First-principles data

[WC] ordered Mo₀.₂₅W₀.₇₅ [#225] (remark: doubtful: it includes the strain energy of another functional's geometry): mixing enthalpy (reference states: Mo and W, both in space group Im3̄m) = -4.057 meV/atom
[GGA-PBE] ordered Mo₀.₇₅W₀.₂₅ [#225] (remark: doubtful: it includes the strain energy of another functional's geometry): mixing enthalpy (reference states: Mo and W, both in space group Im3̄m) = -5.017 meV/atom